{"compound": "SiO2 on fully strained Si0.5Ge0.5(001) (a_∥ = a_Si)", "system": "Si dangling bond (backed by two Si and one Ge, a centre of the Pb family) near the interface, 0.9 Å into the Si0.5Ge0.5 from interface 1, total charge 0, reaction: Si• + HCl → Si-Cl + H", "method": "r²SCAN", "remark": "one path at one site in one model; a route with other bond changes is lower; the released atom ends up bonded, not free; not checked against measurements", "E_TS relative to neutral DB + HCl(g) [eV]": 0.97}